[HISS] beta-Si3N4 (P63/m), Ti on Si's site, net spin 0 μB at charge 0 and 1 μB at charge -1 (remark: such values missed their lab check): Franck–Condon energy E_FC in final charge state 0, from the ground-state geometry of initial charge state -1 = 0.85 eV, Huang–Rhys factor on the q = 0 potential energy surface, starting from the q = -1 structure = 10, effective phonon energy at charge 0, 0/-1 configuration coordinate = 77 meV, Franck–Condon energy E_FC in final charge state -1, from the ground-state geometry of initial charge state 0 = 0.85 eV, Huang–Rhys factor on the q = -1 potential energy surface, starting from the q = 0 structure = 10, effective phonon energy at charge -1, 0/-1 configuration coordinate = 73 meV
[r2SCAN] monoclinic HfO2, interstitial molybdenum (Mo(i)), net spin 1 μB at charge -1 and 0 μB at charge -2 (remark: such values missed their lab check): Franck–Condon energy E_FC in final charge state -1, from the ground-state geometry of initial charge state -2 = 0.86 eV, Huang–Rhys factor on the q = -1 potential energy surface, starting from the q = -2 structure = 35, effective phonon energy at charge -1, -1/-2 configuration coordinate = 18 meV, Franck–Condon energy E_FC in final charge state -2, from the ground-state geometry of initial charge state -1 = 0.71 eV, Huang–Rhys factor on the q = -2 potential energy surface, starting from the q = -1 structure = 28, effective phonon energy at charge -2, -1/-2 configuration coordinate = 17 meV
[r2SCAN] alpha-quartz SiO2, arsenic–vacancy complex (AsSi–VO), net spin 0 μB at charge +1 and 1 μB at charge 0, in a metastable form at charge +1 (remark: such values missed their lab check): Franck–Condon energy E_FC in final charge state +1, from the ground-state geometry of initial charge state 0 = 1.70 eV, Huang–Rhys factor on the q = +1 potential energy surface, starting from the q = 0 structure = 75, effective phonon energy at charge +1, +1/0 configuration coordinate = 19 meV, Franck–Condon energy E_FC in final charge state 0, from the ground-state geometry of initial charge state +1 = 1.90 eV, Huang–Rhys factor on the q = 0 potential energy surface, starting from the q = +1 structure = 78, effective phonon energy at charge 0, +1/0 configuration coordinate = 21 meV
[DD-r²SCAN] diamond cubic Si (Fd-3m), interstitial osmium (Os(i)), net spin 1 μB at charge +1 and 2 μB at charge 0 (remark: such values missed their lab check): Franck–Condon energy E_FC in final charge state +1, from the ground-state geometry of initial charge state 0 = 0.02 eV, Huang–Rhys factor on the q = +1 potential energy surface, starting from the q = 0 structure = 0.93, effective phonon energy at charge +1, +1/0 configuration coordinate = 23 meV, Franck–Condon energy E_FC in final charge state 0, from the ground-state geometry of initial charge state +1 = 0.02 eV, Huang–Rhys factor on the q = 0 potential energy surface, starting from the q = +1 structure = 0.93, effective phonon energy at charge 0, +1/0 configuration coordinate = 23 meV
[r2SCAN] 4H-SiC, fluorine–vacancy complex (FC–VSi), on the hexagonal site of C and the quasi-cubic site of Si, net spin 0 μB at charge -1 and 1 μB at charge -2, in a metastable form at charge -2 (remark: a lower electronic state was found; such values missed their lab check): Franck–Condon energy E_FC in final charge state -1, from the ground-state geometry of initial charge state -2 = 0.63 eV, Huang–Rhys factor on the q = -1 potential energy surface, starting from the q = -2 structure = 14, effective phonon energy at charge -1, -1/-2 configuration coordinate = 42 meV, Franck–Condon energy E_FC in final charge state -2, from the ground-state geometry of initial charge state -1 = 0.45 eV, Huang–Rhys factor on the q = -2 potential energy surface, starting from the q = -1 structure = 10, effective phonon energy at charge -2, -1/-2 configuration coordinate = 38 meV